Simulation summary

Formula  Symmetry  Case  Functional  Index of refraction at λ = 589 nm (if hν is below the direct bandgap)  Birefringence Δn at 589 nm for a photon energy below the direct gap
cubic Mg3NF3  Pm-3m, cubic  gap: HSE06, wavelength: 589, thickness: 500  r2SCAN with independent particles and HSE06's gap, at 589 nm  1.61  0.000